Relaxed structures from a DFT study of a Si dangling bond (backed by two O and one Ge) near the interface of SiO2 on Ge(001)

They can include metastable forms and reference structures, such as a clean host or a free molecule. Learned potentials proposed many of the starting structures, and made any amorphous part.

A reaction's end (Ge96H6NO71Si30, net moment 1 μB), relaxed in r2SCAN:
204
Lattice="11.3532 0 0 0 11.3532 0 -0.0758 -0.4005 28.642" pbc="T T T"
O 11.305 5.801 0.329
O 5.73 11.192 0.384
Ge 6.952 6.858 0.811
Ge 9.833 10.185 0.8
Ge 10.31 4.424 0.887
Ge 3.661 3.717 1.023
Ge 6.722 1.142 1.076
Ge 2.018 1.868 1.082
Ge 4.547 10.07 1.072
Ge 1.157 6.81 1.176
Ge 8.459 5.479 2.166
Ge 11.201 8.588 2.214
Ge 0.086 2.773 2.296
Ge 5.681 8.349 2.325
Ge 2.878 -0.027 2.368
Ge 8.443 0.008 2.379
Ge 5.471 2.762 2.359
Ge 2.729 5.47 2.442
Ge 9.83 7.029 3.617
Ge 9.939 1.398 3.717
Ge 7.041 4.136 3.672
Ge 4.21 6.96 3.723
Ge 1.362 9.884 3.673
Ge 7.114 9.786 3.754
Ge 4.246 1.297 3.888
Ge 1.349 4.126 3.905
Ge 8.459 2.75 5.125
Ge 5.641 5.55 5.128
Ge 11.24 5.619 5.136
Ge 2.754 8.404 5.088
Ge 11.314 11.27 5.129
Ge 8.491 8.368 5.167
Ge 5.673 11.193 5.195
Ge 2.793 2.699 5.263
Ge 1.349 1.289 6.617
Ge 7.086 1.298 6.576
Ge 4.238 4.148 6.597
Ge 9.846 4.188 6.564
Ge 1.353 7.003 6.558
Ge 7.039 6.968 6.567
Ge 4.18 9.794 6.553
Ge 9.913 9.817 6.557
Ge 5.637 2.699 7.993
Ge 11.273 2.745 7.963
Ge 2.772 5.557 7.965
Ge 8.437 5.562 8.008
Ge 5.598 8.372 7.958
Ge 11.299 8.399 8.001
Ge 2.769 11.205 7.992
Ge 8.476 11.213 7.975
Ge 4.2 1.27 9.4
Ge 9.881 1.306 9.371
Ge 1.361 4.13 9.399
Ge 7.043 4.125 9.422
Ge 4.196 6.962 9.391
Ge 9.868 6.974 9.428
Ge 1.356 9.812 9.433
Ge 7.019 9.792 9.372
Ge 11.275 -0.09 10.807
Ge 2.766 2.675 10.812
Ge 8.461 2.677 10.804
Ge 5.599 5.533 10.813
Ge 11.291 5.53 10.822
Ge 2.792 8.381 10.804
Ge 8.412 8.389 10.817
Ge 5.602 11.185 10.807
Ge 7.04 1.242 12.204
Ge 4.204 4.085 12.22
Ge 9.891 4.064 12.229
Ge 1.379 6.972 12.202
Ge 9.814 9.87 12.194
Ge 1.347 1.28 12.274
Ge 6.994 6.967 12.251
Ge 4.189 9.782 12.262
Ge 11.287 8.475 13.504
Ge 5.64 2.634 13.612
Ge 2.792 5.514 13.603
Ge 8.432 5.486 13.566
Ge 2.734 -0.186 13.679
Ge 8.392 -0.138 13.711
Ge 11.278 2.661 13.724
Ge 5.56 8.358 13.719
Ge 9.91 6.967 14.806
Ge 4.172 1.253 15.037
Ge 7.073 4.047 15.017
Ge 1.327 4.191 15.073
Ge 4.127 6.931 15.128
Ge 1.336 9.732 15.117
Ge 9.837 1.242 15.173
Ge 6.968 9.771 15.162
Ge 0.363 6.159 16.203
Ge 3.036 2.982 16.302
Ge 8.689 8.431 16.275
Ge 8.789 3.036 16.44
Ge 5.474 5.277 16.353
Ge 2.216 7.827 16.366
Ge 5.518 -0.124 16.532
Ge 11 10.872 16.501
H 9.871 4.103 16.603
O 4.215 4.163 16.918
O 9.952 9.499 16.874
O 6.598 0.99 17.392
O 6.427 5.653 17.826
O 10.849 6.033 17.769
O 8.257 7.612 17.778
H 2.492 8.161 17.83
O 4.576 10.427 17.839
O 2.454 2.308 17.851
O 8.379 2.688 18.145
O 5.691 8.075 18.13
O 11.296 -0.038 18.209
Si 6.919 7.059 18.464
Si 7.038 1.931 18.629
O 1.262 4.48 18.755
Si 5.156 9.372 18.923
O 5.898 2.995 19.02
Si 2.231 3.252 19.134
Si 0.142 5.561 19.163
O 8.943 10.572 19.331
Si 10.549 10.716 19.515
O 3.57 3.931 19.706
O 6.395 9.979 19.742
O 0.818 6.839 19.904
O 11.059 9.23 19.904
O 7.27 1.086 19.985
O 4.041 8.874 19.97
O 10.382 4.882 20.105
O 7.245 7.008 20.076
Si 5.081 3.729 20.173
Si 7.626 10.886 20.2
O 1.624 2.381 20.358
O 5.594 5.195 20.552
O 10.85 0.354 20.761
Si 0.5 8.162 20.773
O 9.537 2.605 21.221
Si 6.886 5.882 21.189
Si 9.569 4.219 21.316
O 8.072 4.798 21.319
O 1.858 8.85 21.338
Si 3.402 8.375 21.352
O 3.381 6.751 21.485
O 5.122 2.926 21.586
O 7.869 10.61 21.771
Si 10.447 1.429 21.884
Si 1.627 2.875 21.901
O 1.685 4.523 21.853
O 11.063 7.657 22.112
Si 2.691 5.659 22.47
O 0.362 2.151 22.574
O 4.201 9.053 22.592
O 10.326 4.582 22.714
O 6.521 6.428 22.693
O 2.885 2.404 22.787
Si 4.263 3.237 22.923
Si 8.195 0.039 23.141
O 9.683 0.645 23.081
O 3.892 4.806 23.159
O 7.193 1.28 23.39
O 1.785 6.544 23.494
O 4.888 0.114 23.573
Si 0.389 7.365 23.552
Si 4.372 9.979 23.902
Si 5.823 1.253 24.239
O 5.108 2.693 24.169
Si 9.927 5.098 24.175
O 8.347 5.331 24.161
Si 7.077 6.302 24.217
O 0.62 8.785 24.289
O 7.995 10.323 24.342
O 10.686 6.515 24.447
O 2.924 10.157 24.591
O 7.599 7.766 24.69
O 5.509 9.338 24.885
Si 7.104 9.242 25.136
Si 1.666 9.473 25.306
O 10.257 4.11 25.41
O 6.141 5.694 25.411
O 6.143 0.968 25.807
H 9.61 7.584 25.812
O 8.35 2.405 26.069
O 0.783 10.524 26.186
O 2.236 8.309 26.271
H 10.508 8.855 26.302
Si 9.241 3.656 26.597
N 9.926 8.087 26.65
O 7.532 9.401 26.706
Si 6.93 2.014 26.77
Si 6.561 4.941 26.814
O 6.058 3.396 26.851
O 8.2 4.888 26.924
H 10.534 7.435 27.152
Si 8.539 8.692 27.745
Si 0.802 10.855 27.792
O 10.002 3.246 27.948
Si 2.478 8.371 27.869
O 1.65 0.844 28.051
O 5.953 5.69 28.121
O 7.28 1.425 28.213
H 3.933 3.686 28.232
O 3.973 8.847 28.207
O 2.09 6.933 28.448
O 8.013 7.352 28.393
O 10.691 -0.366 28.452
O 1.459 9.511 28.469

A reaction's end (Ge96H6NO71Si30, net moment 1 μB), relaxed in r2SCAN:
204
Lattice="11.3532 0 0 0 11.3532 0 -0.0758 -0.4005 28.642" pbc="T T T"
O 2.204 7.41 0.106
O 8.159 7.931 0.139
O 0.057 5.7 0.446
O 5.686 11.212 0.381
Ge 9.639 10.396 0.628
Ge 6.925 6.876 0.831
H 11.295 8.101 0.83
Ge 10.299 4.39 0.897
Ge 3.658 3.658 1.041
Ge 4.501 10.076 1.031
Ge 6.637 1.176 1.096
Ge 1.991 1.851 1.08
Ge 1.183 6.716 1.4
Ge 8.415 5.442 2.148
Ge 10.889 8.806 2.171
Ge 0.061 2.743 2.309
Ge 5.616 8.341 2.308
Ge 8.361 0.075 2.353
Ge 5.416 2.741 2.406
Ge 2.854 11.315 2.36
Ge 2.826 5.357 2.513
Ge 9.788 7.017 3.556
Ge 1.317 9.836 3.589
Ge 9.903 1.375 3.712
Ge 7.018 4.108 3.678
Ge 4.213 6.94 3.747
Ge 7.075 9.789 3.705
Ge 4.196 1.268 3.91
Ge 1.335 4.087 3.916
Ge 8.451 2.743 5.131
Ge 5.65 5.545 5.142
Ge 11.228 5.636 5.091
Ge 2.718 8.384 5.056
Ge 8.459 8.368 5.123
Ge 11.298 11.24 5.095
Ge 5.659 11.177 5.184
Ge 2.761 2.673 5.288
Ge 9.837 4.202 6.536
Ge 1.326 6.997 6.539
Ge 4.15 9.779 6.524
Ge 9.884 9.805 6.525
Ge 1.316 1.258 6.613
Ge 7.064 1.287 6.563
Ge 4.221 4.14 6.586
Ge 7.038 6.972 6.561
Ge 11.26 2.75 7.941
Ge 5.583 8.372 7.939
Ge 5.631 2.703 7.986
Ge 2.765 5.565 7.953
Ge 8.441 5.572 7.996
Ge 11.285 8.408 7.984
Ge 2.759 11.195 7.981
Ge 8.471 11.216 7.962
Ge 4.19 1.27 9.382
Ge 9.872 1.317 9.356
Ge 1.353 4.132 9.378
Ge 7.043 4.132 9.404
Ge 4.189 6.968 9.379
Ge 9.865 6.98 9.415
Ge 1.346 9.812 9.421
Ge 7.008 9.794 9.351
Ge 11.278 -0.071 10.793
Ge 2.769 2.689 10.796
Ge 8.461 2.692 10.793
Ge 5.603 5.543 10.798
Ge 11.3 5.546 10.811
Ge 2.791 8.392 10.793
Ge 8.416 8.408 10.803
Ge 5.606 11.198 10.793
Ge 7.046 1.253 12.189
Ge 4.209 4.094 12.203
Ge 9.895 4.081 12.212
Ge 1.384 6.989 12.194
Ge 7 6.977 12.228
Ge 4.189 9.798 12.245
Ge 9.817 9.89 12.182
Ge 1.352 1.294 12.261
Ge 11.297 8.502 13.495
Ge 5.649 2.646 13.596
Ge 2.804 5.531 13.585
Ge 8.446 5.51 13.556
Ge 2.749 -0.161 13.676
Ge 8.405 -0.113 13.705
Ge 11.291 2.691 13.711
Ge 5.572 8.375 13.694
Ge 9.925 6.992 14.796
Ge 4.193 1.271 15.039
Ge 7.076 4.063 14.991
Ge 1.344 4.215 15.059
Ge 4.137 6.95 15.102
Ge 1.339 9.765 15.112
Ge 6.975 9.784 15.137
Ge 9.846 1.278 15.165
Ge 0.383 6.184 16.187
Ge 3.05 3.006 16.293
Ge 5.483 5.298 16.326
Ge 2.234 7.856 16.348
Ge 8.703 8.462 16.257
Ge 8.79 3.071 16.431
Ge 5.54 -0.122 16.529
Ge 11.013 10.92 16.513
H 9.863 4.147 16.594
O 9.957 9.545 16.838
O 4.218 4.199 16.91
O 6.668 0.959 17.363
O 10.872 6.053 17.746
O 2.445 2.309 17.819
O 6.478 5.674 17.76
O 8.279 7.65 17.759
H 2.521 8.181 17.811
O 4.6 10.433 17.834
O 8.374 2.715 18.128
O 5.707 8.085 18.108
O 11.284 -0.001 18.223
Si 6.942 7.075 18.435
Si 7.057 1.914 18.613
O 1.304 4.51 18.696
Si 5.178 9.374 18.925
O 5.867 2.93 18.974
Si 2.211 3.245 19.111
Si 0.173 5.57 19.14
O 8.963 10.549 19.36
Si 10.567 10.711 19.534
O 3.562 3.853 19.724
O 6.42 9.982 19.734
O 0.852 6.843 19.878
O 11.108 9.223 19.853
O 7.303 1.083 19.97
O 7.266 6.999 20.039
O 4.072 8.871 19.973
Si 5.091 3.692 20.145
O 10.418 4.869 20.067
Si 7.645 10.882 20.222
O 1.529 2.403 20.311
O 5.611 5.176 20.421
O 10.865 0.31 20.807
Si 0.532 8.164 20.754
Si 6.891 5.839 21.115
O 9.572 2.583 21.157
O 8.084 4.758 21.222
Si 9.587 4.197 21.267
O 1.886 8.855 21.315
Si 3.426 8.372 21.359
O 3.401 6.743 21.463
O 5.193 2.949 21.585
O 1.677 4.529 21.827
O 7.859 10.623 21.796
Si 10.447 1.424 21.892
Si 1.609 2.881 21.862
O 11.084 7.661 22.079
Si 2.693 5.658 22.449
O 0.369 2.147 22.573
O 6.493 6.337 22.614
O 4.208 9.047 22.605
O 2.907 2.386 22.669
O 10.318 4.549 22.675
Si 4.27 3.225 22.89
O 9.639 0.699 23.093
O 3.885 4.789 23.131
Si 8.169 0.048 23.18
O 7.119 1.249 23.428
O 1.801 6.556 23.465
Si 0.39 7.361 23.532
O 4.806 0.078 23.685
Si 4.363 9.904 23.972
Si 9.921 5.081 24.138
O 8.335 5.277 24.097
Si 7.096 6.289 24.127
O 5.048 2.67 24.17
Si 5.759 1.228 24.295
O 0.604 8.773 24.277
O 10.699 6.477 24.386
O 8.002 10.343 24.389
O 7.636 7.769 24.459
O 2.941 9.964 24.713
O 5.55 9.277 24.89
Si 7.153 9.167 25.1
O 10.238 4.091 25.38
O 6.164 5.749 25.357
Si 1.595 9.395 25.384
H 10.032 7.867 25.819
O 6.088 1.017 25.872
O 8.31 2.433 26.106
O 0.809 10.562 26.196
O 2.026 8.209 26.402
Si 9.228 3.684 26.586
O 7.546 9.165 26.674
Si 6.878 2.085 26.802
O 6.032 3.487 26.845
Si 6.574 5.019 26.768
N 9.946 7.844 26.822
O 8.206 4.929 26.915
H 10.449 7.058 27.208
Si 8.662 8.527 27.664
Si 0.751 10.894 27.786
O 10.006 3.282 27.933
O 5.99 5.845 28.039
Si 2.349 8.389 27.974
O 1.657 0.858 28.052
O 3.859 8.937 28.165
O 7.196 1.537 28.274
H 3.97 3.67 28.274
O 10.665 -0.178 28.466
O 1.354 9.566 28.55

A reaction's end (Ge96H6NO71Si30, net moment 1 μB), relaxed in r2SCAN:
204
Lattice="11.3532 0 0 0 11.3532 0 -0.0758 -0.4005 28.642" pbc="T T T"
O 11.307 5.799 0.329
O 5.731 11.191 0.385
Ge 6.954 6.858 0.811
Ge 9.833 10.184 0.801
Ge 10.311 4.423 0.888
Ge 3.662 3.716 1.023
Ge 6.723 1.141 1.076
Ge 2.019 1.867 1.082
Ge 4.548 10.069 1.072
Ge 1.158 6.809 1.175
Ge 8.461 5.479 2.166
Ge 11.203 8.586 2.213
Ge 0.087 2.773 2.296
Ge 5.682 8.349 2.325
Ge 2.879 -0.028 2.368
Ge 8.444 0.008 2.38
Ge 5.471 2.762 2.359
Ge 2.731 5.469 2.442
Ge 9.832 7.029 3.618
Ge 9.941 1.398 3.718
Ge 7.042 4.136 3.672
Ge 4.211 6.96 3.723
Ge 1.363 9.883 3.673
Ge 7.116 9.786 3.755
Ge 4.247 1.297 3.887
Ge 1.35 4.125 3.905
Ge 8.46 2.75 5.126
Ge 5.643 5.55 5.128
Ge 11.241 5.619 5.136
Ge 2.755 8.404 5.088
Ge 11.315 11.269 5.13
Ge 8.492 8.368 5.167
Ge 5.675 11.193 5.195
Ge 2.794 2.699 5.263
Ge 1.351 1.289 6.617
Ge 7.087 1.298 6.576
Ge 4.24 4.147 6.597
Ge 9.847 4.188 6.564
Ge 1.354 7.002 6.558
Ge 7.04 6.967 6.567
Ge 4.181 9.793 6.553
Ge 9.914 9.817 6.557
Ge 5.638 2.698 7.993
Ge 11.274 2.745 7.963
Ge 2.773 5.556 7.965
Ge 8.438 5.562 8.008
Ge 5.599 8.371 7.958
Ge 11.3 8.399 8.002
Ge 2.77 11.204 7.993
Ge 8.477 11.212 7.976
Ge 4.201 1.27 9.401
Ge 9.882 1.306 9.372
Ge 1.362 4.129 9.399
Ge 7.044 4.124 9.423
Ge 4.197 6.962 9.391
Ge 9.869 6.974 9.428
Ge 1.357 9.811 9.433
Ge 7.02 9.792 9.373
Ge 11.276 -0.09 10.807
Ge 2.766 2.674 10.813
Ge 8.461 2.677 10.804
Ge 5.6 5.532 10.814
Ge 11.292 5.529 10.822
Ge 2.793 8.38 10.804
Ge 8.412 8.388 10.817
Ge 5.603 11.184 10.807
Ge 7.041 1.241 12.204
Ge 4.205 4.084 12.22
Ge 9.892 4.064 12.229
Ge 1.38 6.971 12.202
Ge 9.814 9.87 12.194
Ge 1.348 1.279 12.274
Ge 6.995 6.967 12.251
Ge 4.19 9.781 12.262
Ge 11.288 8.475 13.504
Ge 5.641 2.634 13.613
Ge 2.793 5.513 13.603
Ge 8.433 5.485 13.566
Ge 2.735 -0.187 13.68
Ge 8.392 -0.14 13.712
Ge 11.279 2.66 13.724
Ge 5.56 8.357 13.72
Ge 9.912 6.966 14.806
Ge 4.173 1.252 15.037
Ge 7.073 4.048 15.017
Ge 1.327 4.189 15.073
Ge 4.128 6.93 15.129
Ge 1.337 9.732 15.118
Ge 9.836 1.242 15.173
Ge 6.969 9.769 15.163
Ge 0.364 6.158 16.204
Ge 3.036 2.98 16.302
Ge 8.69 8.428 16.275
Ge 8.789 3.035 16.44
Ge 5.474 5.277 16.354
Ge 2.216 7.826 16.366
Ge 5.519 -0.125 16.533
Ge 10.998 10.87 16.501
H 9.87 4.103 16.603
O 4.216 4.161 16.916
O 9.953 9.496 16.874
O 6.599 0.987 17.396
O 6.423 5.652 17.829
O 10.851 6.033 17.77
O 8.261 7.604 17.777
H 2.492 8.161 17.83
O 4.574 10.426 17.838
O 2.456 2.306 17.852
O 8.377 2.69 18.145
O 5.698 8.079 18.127
O 11.291 -0.037 18.209
Si 6.92 7.057 18.465
Si 7.038 1.93 18.632
O 1.256 4.472 18.759
Si 5.155 9.372 18.922
O 5.897 2.991 19.024
Si 2.233 3.25 19.136
Si 0.142 5.559 19.164
O 8.941 10.562 19.334
Si 10.546 10.713 19.514
O 3.571 3.938 19.7
O 6.389 9.983 19.747
O 0.821 6.837 19.905
O 11.063 9.229 19.902
O 7.276 1.086 19.987
O 4.04 8.866 19.966
O 10.379 4.886 20.107
O 7.245 7.008 20.077
Si 5.079 3.729 20.174
Si 7.625 10.884 20.202
O 1.636 2.376 20.363
O 5.595 5.194 20.556
O 10.846 0.353 20.76
Si 0.502 8.161 20.772
O 9.537 2.606 21.221
Si 6.886 5.882 21.191
Si 9.569 4.219 21.318
O 8.072 4.797 21.324
O 1.86 8.849 21.338
Si 3.403 8.373 21.351
O 3.382 6.749 21.488
O 5.112 2.924 21.585
O 7.869 10.608 21.773
Si 10.445 1.428 21.883
Si 1.629 2.872 21.904
O 1.686 4.521 21.853
O 11.064 7.657 22.111
Si 2.691 5.658 22.472
O 0.362 2.15 22.572
O 4.205 9.056 22.587
O 10.327 4.581 22.716
O 6.521 6.429 22.695
O 2.882 2.404 22.799
Si 4.261 3.237 22.927
Si 8.196 0.038 23.142
O 9.683 0.644 23.081
O 3.891 4.807 23.163
O 7.194 1.279 23.391
O 1.783 6.542 23.494
O 4.888 0.117 23.572
Si 0.388 7.365 23.552
Si 4.372 9.98 23.899
Si 5.825 1.253 24.239
O 5.112 2.695 24.17
Si 9.927 5.098 24.176
O 8.346 5.331 24.163
Si 7.076 6.301 24.219
O 0.619 8.785 24.289
O 7.997 10.323 24.344
O 10.685 6.516 24.448
O 2.923 10.156 24.587
O 7.598 7.765 24.693
O 5.509 9.339 24.883
Si 7.103 9.242 25.136
Si 1.667 9.472 25.305
O 10.258 4.111 25.412
O 6.141 5.693 25.413
O 6.144 0.967 25.807
H 9.607 7.587 25.811
O 8.351 2.405 26.069
O 0.786 10.523 26.185
O 2.239 8.309 26.27
H 10.503 8.86 26.299
Si 9.241 3.655 26.599
N 9.923 8.091 26.647
O 7.528 9.402 26.707
Si 6.931 2.013 26.77
Si 6.561 4.94 26.816
O 6.058 3.395 26.852
O 8.2 4.886 26.926
H 10.534 7.44 27.149
Si 8.537 8.693 27.744
Si 0.803 10.854 27.791
O 10.002 3.244 27.949
Si 2.48 8.37 27.868
O 1.65 0.843 28.051
O 5.953 5.688 28.123
O 7.282 1.423 28.213
H 3.933 3.685 28.231
O 3.975 8.846 28.207
O 2.091 6.932 28.447
O 8.013 7.351 28.391
O 10.691 -0.369 28.45
O 1.46 9.51 28.468

A reaction's end (Ge96H6NO71Si30, net moment 1 μB), relaxed in r2SCAN:
204
Lattice="11.3532 0 0 0 11.3532 0 -0.0758 -0.4005 28.642" pbc="T T T"
O 8.06 7.951 0.126
O 11.282 5.749 0.374
O 5.655 11.199 0.39
Ge 9.805 10.155 0.671
Ge 6.888 6.853 0.848
Ge 10.261 4.386 0.893
Ge 6.686 1.119 1.071
Ge 1.995 1.842 1.105
Ge 3.631 3.696 1.065
Ge 4.506 10.037 1.062
Ge 1.113 6.805 1.181
Ge 8.412 5.454 2.175
Ge 11.148 8.599 2.175
Ge 0.048 2.743 2.303
Ge 8.431 11.298 2.313
Ge 5.443 2.728 2.382
Ge 5.613 8.32 2.355
Ge 2.85 11.291 2.38
Ge 2.682 5.462 2.454
Ge 9.806 7.022 3.593
Ge 9.886 1.348 3.688
Ge 7.009 4.107 3.682
Ge 4.154 6.938 3.747
Ge 1.32 9.844 3.663
Ge 7.082 9.771 3.729
Ge 4.212 1.266 3.896
Ge 1.306 4.106 3.905
Ge 8.445 2.727 5.122
Ge 5.621 5.54 5.133
Ge 11.207 5.618 5.126
Ge 2.722 8.399 5.107
Ge 8.467 8.361 5.146
Ge 11.289 11.256 5.117
Ge 5.661 11.175 5.192
Ge 2.765 2.687 5.26
Ge 9.887 9.805 6.543
Ge 1.323 1.277 6.608
Ge 7.065 1.283 6.571
Ge 4.214 4.134 6.591
Ge 9.825 4.177 6.551
Ge 1.32 6.988 6.558
Ge 7.023 6.964 6.557
Ge 4.164 9.784 6.552
Ge 5.629 2.699 7.99
Ge 11.263 2.748 7.955
Ge 2.765 5.559 7.965
Ge 8.426 5.562 7.997
Ge 5.592 8.37 7.955
Ge 11.284 8.404 7.999
Ge 2.758 11.208 7.986
Ge 8.471 11.213 7.974
Ge 4.191 1.271 9.392
Ge 9.876 1.311 9.365
Ge 1.353 4.13 9.391
Ge 7.036 4.127 9.414
Ge 4.191 6.965 9.388
Ge 9.856 6.973 9.416
Ge 1.348 9.815 9.425
Ge 7.013 9.792 9.365
Ge 11.28 -0.075 10.803
Ge 2.771 2.689 10.808
Ge 8.463 2.69 10.799
Ge 5.602 5.541 10.808
Ge 11.297 5.546 10.816
Ge 2.793 8.394 10.798
Ge 8.418 8.403 10.813
Ge 5.607 11.196 10.8
Ge 7.048 1.251 12.194
Ge 4.208 4.095 12.214
Ge 9.895 4.08 12.219
Ge 1.384 6.989 12.197
Ge 7 6.975 12.237
Ge 9.821 9.885 12.189
Ge 1.353 1.292 12.269
Ge 4.191 9.796 12.252
Ge 11.299 8.497 13.503
Ge 5.651 2.645 13.601
Ge 2.803 5.534 13.593
Ge 8.448 5.509 13.564
Ge 2.752 -0.163 13.681
Ge 8.409 -0.115 13.708
Ge 11.293 2.691 13.717
Ge 5.573 8.374 13.702
Ge 9.927 6.989 14.807
Ge 4.194 1.27 15.042
Ge 7.079 4.061 14.995
Ge 1.345 4.215 15.068
Ge 4.139 6.951 15.113
Ge 1.345 9.76 15.115
Ge 6.982 9.781 15.14
Ge 9.849 1.276 15.168
Ge 0.381 6.181 16.201
Ge 3.055 3.006 16.299
Ge 5.491 5.299 16.331
Ge 8.708 8.462 16.268
Ge 8.794 3.07 16.432
Ge 2.235 7.854 16.36
Ge 5.548 -0.122 16.525
Ge 11.021 10.919 16.51
H 9.868 4.145 16.593
O 9.965 9.546 16.842
O 4.221 4.203 16.91
O 6.674 0.964 17.355
O 2.452 2.309 17.826
O 6.495 5.67 17.763
O 10.862 6.046 17.757
O 8.285 7.658 17.774
H 2.523 8.185 17.822
O 4.612 10.427 17.829
O 8.374 2.722 18.13
O 5.709 8.07 18.118
O -0.046 -0.001 18.217
Si 6.952 7.068 18.447
Si 7.055 1.919 18.607
O 1.286 4.496 18.705
Si 5.191 9.372 18.921
O 5.86 2.933 18.961
Si 2.214 3.246 19.116
Si 0.164 5.564 19.151
O 8.981 10.575 19.349
Si 10.585 10.718 19.528
O 3.562 3.879 19.711
O 6.444 9.977 19.716
O 11.114 9.224 19.847
O 0.852 6.839 19.878
O 7.296 1.088 19.964
O 4.085 8.885 19.975
Si 5.088 3.698 20.133
O 10.414 4.869 20.09
O 7.28 6.988 20.051
Si 7.658 10.891 20.208
O 1.556 2.399 20.325
O 5.619 5.176 20.421
Si 0.538 8.166 20.748
O 10.894 0.314 20.8
Si 6.896 5.83 21.128
O 9.58 2.572 21.174
O 8.081 4.742 21.243
Si 9.587 4.186 21.287
O 1.895 8.856 21.306
O 3.409 6.745 21.449
Si 3.435 8.374 21.354
O 5.181 2.945 21.567
O 1.684 4.532 21.834
O 7.875 10.629 21.781
Si 10.468 1.414 21.896
Si 1.621 2.884 21.875
O 11.092 7.669 22.077
Si 2.704 5.666 22.443
O 0.382 2.147 22.581
O 6.488 6.32 22.627
O 4.22 9.039 22.605
O 2.914 2.396 22.695
O 10.311 4.538 22.698
Si 4.282 3.236 22.885
O 9.674 0.664 23.093
O 3.898 4.8 23.124
Si 8.188 0.047 23.167
O 7.176 1.282 23.406
O 1.818 6.572 23.457
Si 0.408 7.379 23.527
O 4.873 0.098 23.594
Si 4.37 9.955 23.935
O 8.345 5.315 24.125
Si 7.075 6.287 24.148
Si 5.801 1.245 24.249
O 5.087 2.687 24.151
Si 9.927 5.096 24.155
O 0.625 8.797 24.259
O 10.723 6.486 24.38
O 7.971 10.343 24.366
O 7.567 7.78 24.481
O 2.92 10.114 24.613
O 5.511 9.333 24.916
Si 7.117 9.193 25.114
Si 1.635 9.457 25.326
O 10.235 4.118 25.41
O 6.15 5.72 25.373
O 6.099 1.001 25.828
H 9.936 7.721 25.774
O 8.297 2.444 26.075
O 0.828 10.557 26.209
O 2.201 8.277 26.279
H 9.434 -0.021 26.385
Si 9.211 3.682 26.593
O 7.554 9.197 26.677
Si 6.877 2.059 26.779
Si 6.549 4.988 26.788
N 9.875 7.738 26.778
O 6.016 3.451 26.856
O 8.18 4.913 26.943
H 10.397 6.977 27.188
Si 8.649 8.486 27.646
Si 0.82 10.842 27.811
O 9.964 3.241 27.944
Si 2.445 8.337 27.869
O 1.689 0.831 28.076
O 5.952 5.793 28.067
O 7.208 1.478 28.234
O 3.952 8.795 28.213
H 3.921 3.662 28.277
O 2.077 6.9 28.475
O 1.471 9.498 28.497
O 10.772 -0.313 28.591
